{"compound": "CuInP2S6-type monolayer of CuYP2S6", "system": "coherent switching, fixed cell", "method": "PBEsol", "remark": "not checked against measurements", "switching barrier [meV per 10-atom cell]": 107.92}